[DD-RSH-CAM] zinc blende BP (F-43m, cubic), K incorporated on the B sublattice (remark: not converged with the cell's size): (+/0) defect level above the top of the valence band = 0.82 eV, (+/0) defect level below the bottom of the conduction band = 1.13 eV, (0/-) defect level above the top of the valence band = 1.14 eV, (0/-) defect level below the bottom of the conduction band = 0.81 eV, (-/2-) defect level above the top of the valence band = 1.65 eV, (-/2-) defect level below the bottom of the conduction band = 0.30 eV
[DFT-HSE06] zinc blende BN, vanadium incorporated on the B sublattice, spin state with total moment 1 μB for defect charge +1 and 2 μB for defect charge 0: (+/0) defect level above the top of the valence band = 1.91 eV, (+/0) defect level below the bottom of the conduction band = 3.88 eV